hybrid DFT (HSE06) gives Nb₂K₃AsSe₁₁ [Cc] (r2SCAN+rVV10 optimized structure) a calculated E_g^dir of 2.01 eV.
G₀W₀@r2SCAN, plus r2SCAN's shift by spin-orbit coupling predicts that rock-salt BaS [Fm-3m] (on the r2SCAN+rVV10 structure) has a calculated E_g^dir of 3.93 eV. Experiment gives it a smallest direct gap of 3.94 eV (NaCl type, single crystal, 2 K, direct gap at X point).